Calculated properties

- ordered Hf0.5Zr0.5O2 in Pc, monoclinic, F–La complex (F_O–La_Hf), polar orthorhombic phase, Hf and Zr in alternate (001) planes, charge -1, spin 1/2, on the O site with 1 Hf and 2 Zr at a mean 2.11 Å, about C1 symmetry, nucleus: Zr with 7 O at 2.07 to 2.21 Å, 3.31 Å from the atom with the most spin: r2SCAN on HSE06 geometries (remark: hardly checked against measurements for such a metal; much of the isotropic part may be the PAW potential's error; the isotropic part is numerically unsure by about 3 MHz; the orbital term is left out, and may be large; the isotropic part lacks core polarization; in a test radical the isotropic part was over 25% off the all-electron value) ⁹¹Zr isotropic hyperfine coupling constant 19.0 MHz
- monoclinic zirconia in P21/c, monoclinic, C–Mg complex (C_O–Mg_Zr), charge -1, spin 1/2, on the O site with 3 Zr at a mean 2.09 Å, about C1 symmetry, nucleus: Zr with 6 O at 2.10 to 2.29 Å and 1 C at 2.38 Å, 2.38 Å from the atom with the most spin: r2SCAN on HSE06 geometries (remark: this charge is never the stable one; the isotropic part is numerically unsure by about 3 MHz; the isotropic part lacks core polarization; in a test radical the isotropic part was over 25% off the all-electron value) ⁹¹Zr isotropic hyperfine coupling constant -43.6 MHz